{"formula": "SnCdO2", "sg": "P4mm", "xc": "PET-OMAD-S+D3(BJ) (machine-learned potential)", "volume [Å^3/atom]": 15.4}
{"formula": "rhombohedral ordered MnHgS₁.₅Se₀.₅", "sg": "R3m, no. 160", "xc": "DFT (PBE)", "remark": "not the ground state", "volume [Å^3/atom]": 25.2}
{"formula": "tetragonal Hg₃Pb₂Te₅", "sg": "I4̄m2, no. 119", "xc": "DFT (LDA)", "calculated energy gap [eV]": 0.46}
{"formula": "rhombohedral Mn₂Co₃S₂", "sg": "R3̄m, no. 166", "xc": "DFT (PBEsol)", "volume [Å^3/atom]": 12.4}